amorphous InGaZnO4 of low density (5.24 g/cm³), In atom (bonded to 5 O; 3.37 Å from the defect) at an O vacancy (charge +2; the missing O was bonded to 3 In and 1 Zn; nearest metals In at 2.4 Å, In at 2.6 Å, Zn at 2.8 Å, In at 3.2 Å and Zn at 3.3 Å) by r²SCAN (remark: such values missed their lab check, which had only other elements; a learned potential made the glass; includes a lasting rearrangement of the glass) -> ¹¹⁵In nuclear quadrupole coupling constant (C_Q) 108 MHz, EFG asymmetry parameter η 0.69